Computed values

Formula	System	Method	Ru 3d5/2 BE (vs. EF, one-point calibration to experiment) [eV]	XPS chemical shift of Ru 3d5/2 from the substrate component [eV]
O-precovered Ru(0001) (0.25 ML, hcp sites, 2×2)	surface Ru atom (bonded to H and 9 Ru; 1.2 Å below the adsorbate-free surface's top heavy atom) beside intact adsorbed C2H6, coverage 0.99 per nm²	PBEsol ΔSCF on r²SCAN+rVV10 geometries	279.62	-0.38